First-principles data

1. amorphous HfO2, one He atom, at one cell's bottleneck, in a ring of 4 Hf and 4 O atoms, centred 1.89 Å from the nearest atom of the undisturbed glass, closest contact He to O 2.09 Å, at the transition state: r2SCAN+rVV10 (remark: a learned potential made the glass; the top is approximate, as no saddle converged) Bader atomic charge Q(He) -0.05 e, maximum atomic displacement of the glass 0.22 angstrom, energy cost of deforming the glass 0.24 eV